Q: What does LDA (VWN) give for tetragonal Ru2NiCuAl2 in P4mm?
A: The theoretical band gap is 0.00 eV.

Task: estimate the HSE06 result for rhombohedral EuCa6 in R-3 (+1.2% biaxial strain parallel to (0001)).
Answer: theoretical band gap 0.00 eV

Task: estimate the HSE06 result for monoclinic MgGaF5 in C2/c (-3.6% biaxial strain parallel to (100)).
Answer: theoretical band gap 8.10 eV

Q: What does PBEsol give for monoclinic Hf3Si3N8 in C2 (-0.5% biaxial strain parallel to (001))?
A: The theoretical band gap is 1.68 eV.

Task: estimate the optB86b-vdW result for tetragonal TiTaRu2Ga4 in P4mm.
Answer: theoretical band gap 0.00 eV

Q: What does PBEsol give for tetragonal Y2NiGa in P4/mmm?
A: The theoretical band gap is 0.00 eV.

Q: What does HSE06 give for rhombohedral CsUF6 in R-3?
A: The theoretical band gap is 4.35 eV.

Task: estimate the HSE06+D3 result for hexagonal BI3 in P6_3/m (at 8 gigapascals).
Answer: theoretical band gap 2.53 eV